First-principles data

formula & system & theory & remark & excess specific resistance relative to the clean boundary [fΩ m²] & specific resistance [fΩ m²] & average electron reflection coefficient [%] & specific Landauer conductance (per unit area) [×10¹⁵ S/m²] \\
\hline
Mn at the Σ11 (332)[1-10] symmetric tilt grain boundary in bcc Mo & substituting for Mo, 4.3 solute atoms per nm² & r2SCAN + Landauer transport & this method missed its lab check on pure metals' clean boundaries; what a magnetic solute adds depends strongly on the functional; the functionals differ on the solute's moment; may not be converged & -0.071 & 0.843 & 50.4 & 0.5977 \\
N at the Σ7(321)[$\bar{1}$11] symmetric tilt GB in fcc Cu & interstitial solute, areal density 4.18 nm⁻² & r2SCAN + Landauer transport & this method missed its lab check on pure metals' clean boundaries; may not be converged & 0.718 & 0.875 & 50.0 & 0.5716 \\
Ta at the Σ9 (221)[1$\bar{1}$0] symmetric tilt grain boundary in fcc Ir & substitutional at Ir site, 2.25 solute atoms/nm² & LAK + Landauer transport & the same calculation in r2SCAN missed its lab check on pure metals' clean boundaries; may not be converged & 0.153 & 0.828 & 61.5 & 0.7425 \\
S substituting for Al at the Σ3 (112)[1-10] symmetric tilt grain boundary in L12 Al3Sc & 0.61 solute atoms per nm² & r2SCAN + Landauer transport & this method missed its lab check on pure metals' clean boundaries; may not be converged & 0.030 & 1.81 & 50.5 & 0.2784 \\
O at the Σ3 (112)[1-10] symmetric tilt grain boundary (coherent twin) in bcc W & interstitial, 1.36 solute atoms per nm² & LAK + Landauer transport & the same calculation in r2SCAN missed its lab check on pure metals' clean boundaries; the functionals differ widely on the added resistance; may not be converged & 0.14 & 1.25 & 47.7 & 0.3822 \\
Ru at the Σ9 (221)[1$\bar{1}$0] symmetric tilt grain boundary in fcc Rh & substitutional at Rh site, 2.31 solute atoms/nm² & LAK + Landauer transport & the same calculation in r2SCAN missed its lab check on pure metals' clean boundaries; may not be converged & 0.035 & 0.432 & 49.6 & 1.147 \\
W substituting for Al at the Σ9 (221)[1-10] symmetric tilt grain boundary in CsCl-type RuAl & 3.75 solute atoms per nm² & LAK + Landauer transport & the same calculation in r2SCAN missed its lab check on pure metals' clean boundaries; the solute hardly binds there; the solute's site lies off the boundary plane; may not be converged & 0.545 & 1.45 & 66.6 & 0.4607 \\